Calculated properties

gaseous Rh(OH)2⁻, triplet, anion of: dihydroxorhodium / ωB97X-D3(BJ) / ZPVE 0.643 eV / lowest harmonic vibrational wavenumber 87 cm⁻¹ / largest harmonic wavenumber 3900 cm⁻¹
gaseous GeMe2(NMe2), name: (dimethylamido)dimethylgermanium / ωB97X-D3(BJ) / ZPVE 4.234 eV
gaseous WCp2, name: bis(cyclopentadienyl)tungsten / ωB97X-D3(BJ) / ZPVE 4.582 eV
gaseous MoBr3⁻, quintet, anion of: molybdenum tribromide / ωB97X-D3(BJ) / ZPVE 0.053 eV